DFT results

* BaAgSF (P4/nmm, tetragonal): r2SCAN+rVV10 theoretical electronic band gap 1.92 eV
* NaHfReH₆ (F4̄3m, cubic): DFT (r2SCAN) theoretical electronic band gap 2.66 eV
* ordered Zr₀.₅Ti₀.₅Te₂ (P2/m, monoclinic): r2SCAN+D4 theoretical electronic band gap 0.00 eV
* KClO₂ (Cmcm, orthorhombic): DFT (r2SCAN) theoretical electronic band gap 2.64 eV
* SrCo2Ga3Al6 (P6/mmm): DFT (r2SCAN) theoretical electronic band gap 0.00 eV
* WSi (P213): DFT (r2SCAN) theoretical electronic band gap 0.00 eV
* YSb₂O₆ (P3̄1m, trigonal): DFT (PBEsol) theoretical electronic band gap 0.00 eV
* Pb₂HfTiO₆ (P4mm, tetragonal): hybrid DFT (HSE06) theoretical electronic band gap 3.50 eV